Computed values

## Ir(cod)Cp adsorbed on Ir(211), cod: 1,5-cyclooctadiene
rev-vdW-DF2 results
remark: this method missed its lab check
formation energy (against Ir(cod)Cp(g)): -2.19 eV
formation energy (against Ir(s), CH4(g) and H2(g)): 12.15 eV

## InGaZnO₄ in the amorphous phase, Zn atom (bonded to 4 O; 3.64 Å from the defect) at an O vacancy (charge +2; the missing O was bonded to 1 In and 2 Zn; nearest metals In at 2.2 Å, Zn at 2.4 Å, Zn at 2.5 Å, Ga at 2.7 Å and Ga at 2.8 Å)
LAK on r²SCAN geometries results
remark: such values missed their lab check; a learned potential made the glass
quadrupole coupling C_Q of ⁶⁷Zn: -28.5 MHz

## Si–N bond cleavage by HF together with H₃O⁺ in the silicon nitride cluster model Si(NH₂)₂(OH)-N(SiH₃)₂ in aqueous solution, associative route in 1 M pre-associated etchant with 3 extra explicit solvent waters
ωB97M-V/SMD//B3LYP-D4 results
remark: this method missed its lab check; in ωB97M-V/SMD it lies below a neighboring minimum, so is no barrier from that side
Gibbs energy of the fourth transition state relative to the separated reactants (H transfer, 25 °C): -90.5 kJ/mol

## gaseous SnBrI3, name: bromotriiodotin
ωB97M-V without VV10//ωB97X-D3(BJ) results
remark: not checked against measurements
mean static electronic polarizability: 25.2 Å³

## amorphous oxide of Ga and Zn in the atomic ratio 5:1, Ga atom (bonded to 5 O; 3.40 Å from the defect) at interstitial H (charge -1; as H on metal; nearest metals Ga at 1.7 Å, Ga at 2.0 Å, Ga at 2.2 Å, Ga at 2.7 Å and Ga at 2.9 Å)
r²SCAN results
remark: not checked against measurements; a learned potential made the glass; usually not the lowest form at this charge; without the cell's charged background, about 0.2 eV higher per unit of positive charge; with the core hole its sign may differ
initial-state Ga 1s binding-energy shift (relative to its element's mean in the defect-free film): -0.42 eV
initial-state Ga 1s binding-energy shift (relative to the same atom without the defect): -0.01 eV

## SO₂ on (2×1) Si₀.₅Ge₀.₅(100) with the dimer dangling bonds saturated by hydrogen, one H per dimer atom, coverage 0.82 × 10¹⁴ cm⁻², molecular state
r²SCAN+rVV10 results
remark: not checked against measurements; one random arrangement of the alloy
adsorption energy (negative if bound): -0.27 eV

## BH₃(ads) on surface-fluorinated monoclinic-phase HfO₂(1̄11) with 18.3 F per 100 Å², coverage 0.76 × 10¹⁴ cm⁻², molecular state
ωB97M-V//r²SCAN+rVV10 results
remark: not checked against measurements; the surface is metastable, as it has a lower form
adsorption energy (against half a free B2H6 molecule): 0.20 eV

## gaseous SiMe2(NiPr2)⁺, cation of: (diisopropylamido)dimethylsilicon
ωB97M-V//ωB97X-D3(BJ) results
ground-state spin multiplicity: 1

## C49 titanium disilicide
PBEsol results
remark: not checked against measurements
squared Drude plasma energy (along a): 14.2 eV²
squared Drude plasma energy (along b): 5.50 eV²
squared Drude plasma energy (along c): 14.9 eV²

## iPrOH adsorbed on β-Si3N4(0001) with 6.0 NH2 and 6.0 NH per nm², coverage 0.67 × 10¹⁴ cm⁻², molecular state
r²SCAN+rVV10 in VASP results
remark: not checked against measurements
adsorption energy (negative if bound): -0.61 eV

## alpha-gallium(III) nitride, substitutional Au on the Ga site, overall spin moment 3 μB when the defect charge is +1, 2 μB when it is 0
r²SCAN results
remark: from an extrapolated curve; such barriers missed their lab check, and real ones can be far lower
classical capture barrier from the configuration-coordinate curves (electron capture at charge +1): 1.67 eV
classical capture barrier from the configuration-coordinate curves (hole capture at charge 0): 0.00 eV

## TiN(111) covered by a complete O layer continuing the N sublattice, with H on one third of the O atoms, HfCl4 adsorbed, slab cell with a surface area of 0.93 nm²
transition-state theory on rev-vdW-DF2//r²SCAN+rVV10 results
remark: not checked against measurements; includes a surface proton's move
Arrhenius activation energy of molecular desorption (250 °C): 1.09 eV
log10 of the rate constant of molecular desorption in s⁻¹ (150 °C): 5.1
log10 of the rate constant of molecular desorption in s⁻¹ (250 °C): 7.6
log10 of the rate constant of molecular desorption in s⁻¹ (350 °C): 9.2
log10 of the rate constant of molecular desorption in s⁻¹ (450 °C): 10.4

## orthorhombic Nb₅Ga₁₃ (Cmmm), at the r2SCAN equilibrium geometry, lattice constants ordered c < a < b
PBEsol + Boltzmann transport with a constant mean free path results
remark: the same calculation in r2SCAN missed its lab check; so anisotropic that a polycrystal's value can lie far from the mean
ordinary weak-field Hall coefficient at 295 K (negative if electron-like) (field along a): 5.71 ×10⁻¹⁰ m³/C
ordinary weak-field Hall coefficient at 295 K (negative if electron-like) (field along b): 8.67 ×10⁻¹⁰ m³/C
ordinary weak-field Hall coefficient at 295 K (negative if electron-like) (field along c): 7.26 ×10⁻¹⁰ m³/C
ordinary weak-field Hall coefficient at 295 K (negative if electron-like) (averaged over directions): 7.21 ×10⁻¹⁰ m³/C

## gaseous ZrCl4(OH2)⁺, doublet, cation of: aquatetrachlorozirconium
ωB97X-D3(BJ) results
highest Hirshfeld spin population on one Cl atom: 0.52
Hirshfeld spin population on the aqua ligand: 0.0

## Cl-covered Ru(0001) (1.0 Cl atoms per nm² on the terrace), etch step *RuO3 + *Cl → RuO3Cl(g) (the Ru is an adatom, and takes Cl from the terrace), A = 1.01 nm² per surface cell
RPBE//r²SCAN+rVV10 results
remark: not checked against measurements; the open-shell product is less sure
reaction energy (to the separated products): 4.31 eV

## clean Si(001)-(2×1) with a single substitutional P in the top layer, at the nearest equivalent site not directly bonded to the reaction site, reaction GeH4(g) → GeH3* + H* (dissociative adsorption) at the two atoms of one dimer (bare Si and bare Si), lateral cell area of 2.36 nm²
rev-vdW-DF2//r²SCAN+rVV10 results
remark: not checked against measurements
adsorption energy before reaction (negative if bound): -0.36 eV
reaction energy (from the separated reactants to the product): -2.22 eV

## wurtzite ZnO with Mg on 41.7% of the cation sites, stress-free, one quasi-random Zn28Mg20O48 cell, lowest unconstrained path found for polarization reversal in 48 formula units
HSE06 on r²SCAN+rVV10 geometries results
remark: not checked against measurements; its saddle is one of uniform reversal
switching barrier: 56.6 meV per formula unit

## α-germanium, substitutional As, dopant-favourable growth limit, (Δμ_As, Δμ_Ge) = (-0.12, 0) eV with respect to the elements
r²SCAN with HSE06 band edges + a hydrogenic model with r²SCAN's band mass results
remark: an unsure finite-size correction; not converged with the cell's size; not checked against measurements
formation energy with Fermi level at valence band top (charge 0): 0.94 eV

## amorphous In-Ga-Zn oxide (In:Ga:Zn = 1:3:2), O atom (bonded to 1 Ga and 2 Zn; 3.30 Å from the defect) at interstitial H (charge +1; as a hydroxyl; nearest metals Ga at 2.4 Å, In at 2.7 Å, In at 2.7 Å, Ga at 3.0 Å and Zn at 3.3 Å)
LAK on r²SCAN geometries results
remark: such values missed their lab check; a learned potential made the glass
quadrupole coupling C_Q of ¹⁷O: 4.97 MHz

## α-aluminium oxide (R3̄c), pair made of substitutional F on the O site and a vacant Al site, charge 0, spin 1, about C1 symmetry, nucleus: Al with 6 O at 1.82 to 1.99 Å, 1.93 Å from the atom with the most spin
PBEsol on HSE06 geometries results
remark: the isotropic part lacks core polarization
isotropic ²⁷Al hyperfine coupling a: -9.05 MHz
axial ²⁷Al hyperfine coupling b (A∥ = a + 2b): 0.48 MHz

## oxygen vacancy in amorphous In–Zn–O (In:Zn = 1:3), independent structural model 1 with 153 atoms
r²SCAN results
remark: a learned potential made the glass; not checked against measurements
mean energy over all O sites, relative to the most stable form found (charge +2, each only locally relaxed): 1.02 eV
standard deviation of the energy over all O sites (charge +2, each only locally relaxed): 0.52 eV

## diamond cubic Si (Fd-3m), Ga on Si's site next to interstitial Fe, charge 0, spin 3/2, about C3v symmetry, nucleus: Ga with 4 Si at 2.33 to 2.44 Å and 1 Fe at 2.49 Å, part of the defect, 2.49 Å from the atom with the most spin
PBEsol on HSE06 geometries results
net spin on the atom (in its Voronoi cell): 0.079 electrons

## near-interface N dangling bond with mixed back bonds (two Si, one Ga) for Si₃N₄ on polar-oriented Al₀.₂₅Ga₀.₇₅N, 1.1 Å into the amorphous Si3N4 from interface 1, the metal face, (0001), of Al0.25Ga0.75N against Si3N4, total charge 0, reaction: N• + H2 → N-H + H
r²SCAN results
remark: one path at one site in one model; the released atom ends up bonded, not free; not checked against measurements
reaction energy (final less initial state): -1.70 eV

## CaSi2 (R-3m), randomly placed Si vacancies, 6.1 per 100 lattice sites, or 9% of the Si sites
PBEsol results
shortest distance from Ca to the nearest Ca: 3.59 Å
shortest distance from Ca to the nearest Si: 2.85 Å
shortest distance from Si to the nearest Si: 2.31 Å

## reactant complex of the gas-phase ligand exchange Ni(tmeda)Cl2 + AlH(CH3)2 → NiH(tmeda)Cl + Al(CH3)2Cl, triplet; tmeda: tetramethylethylenediamine
PBE0-D3(BJ)//ωB97X-D3(BJ) results
remark: not checked against measurements
enthalpy at 298 K relative to the separated reactants: -92.2 kJ/mol

## SiO₂(101) (α-cristobalite, 4.9 single silanols/nm²), band of the O-H stretch of weakly hydrogen-bonded OH bonded to Si (one mode per cell) at the reacting site before the step O-H* + Hf(MeCp)2Me(OMe) → O-Hf(MeCp)2(OMe)* + CH4, A_cell = 1.6 nm²
rev-vdW-DF2 results
remark: not checked against measurements
infrared intensity (per cell, field normal to the surface): 17 km/mol

## clean W(110), reaction HfCp(NMe2)3 → C11H22HfN3* + H* (by C-H scission; HfCp(NMe2)3 = (cyclopentadienyl)tris(dimethylamido)hafnium) at a full inhibitor layer of butanal (bound by butanal → C4H7O* + ½ H2; 4.0 per nm²), supercell area 1.48 nm², p_gas = 10 Pa
transition-state theory on r²SCAN+rVV10 results
remark: not checked against measurements; a product has no bond to the surface, and might desorb; with estimated vibrations
log10 of the reverse rate constant in s⁻¹ (250 °C): -0.5

## free-standing fluorite-type CeO₂ (Fm-3m) nanosheet with (100) faces and 6 cation layers, H₂O uptake: 2 per 29 Å² per face
r²SCAN+rVV10 results
remark: not checked against measurements; sensitive to the arrangement of H; the k-mesh can miss a band edge
ionisation energy (mean of both faces): 6.30 eV
electron affinity (mean of both faces): 4.09 eV
computed band gap (counting any surface states): 2.22 eV

## hydrogenated amorphous Si network (H₁₂Si₁₀₈) in which 10% of the atoms are H, reaction Si-H + HF → Si-F + H2 of one molecule with one Si-H bond, at one 1.49 Å bond picked as typical, with the attacked Si bonded to 2 H and 2 Si, and the leaving H to 1 Si
transition-state theory on r²SCAN+rVV10 results
remark: not checked against measurements; a learned potential made the glass; no tunnelling or back reaction
log10 of the prefactor in s⁻¹ (including the zero-point term, 25 °C): 14.5
log10 of the rate constant in s⁻¹ (once the molecule is beside the bond, 400 °C): 6.3
log10 of the prefactor in s⁻¹ (including the zero-point term, 400 °C): 13.7
log10 of the rate constant in s⁻¹ (once the molecule is beside the bond, 900 °C): 9.2
log10 of the prefactor in s⁻¹ (including the zero-point term, 900 °C): 13.4

## GaN/SiO₂ heterostructure formed on the polar surfaces of GaN, O atom (bonded to 3 Si at 1.75 to 1.82 Å; 4.6 Å from the defect's centre; 4.4 Å into the amorphous SiO2 from the interface at the Ga face (0001) of GaN) at an O vacancy (charge +2; 3.6 Å into the amorphous SiO2 from the interface at the Ga face (0001) of GaN) in a stack
r²SCAN ΔSCF on HSE06 geometries results
remark: atoms' shifts narrowly missed their lab check; one small model of the interface; atoms move off their sites
core-level O 1s binding-energy shift (relative to the mean line inside the amorphous SiO2 without the defect): 2.80 eV

## zincblende zinc(II) selenide (F4̄3m), substitutional Fe on the Zn site, Δμi = 0 for all elements, relative to the elemental phases
r²SCAN with HSE06 band edges results
remark: not checked against measurements
formation energy with Fermi level in mid gap: 1.20 eV
most stable charge with Fermi level in mid gap: 0.00 e

## C54 TiSi2(001) / 7.7 Cl atoms per nm² / bcc Mo(110) junction, bottom-to-top sequence, commensurate at 4:11 surface unit cells, largest strain 2%, close-packed rows of consecutive crystals misoriented by 13°, indexed with a < b < c
PBEsol results
remark: the same calculation in r2SCAN missed its lab check; an idealized interface; the parted faces rebuild; a lower structure may exist
work of separation (at the weakest cut): 1.21 J/m²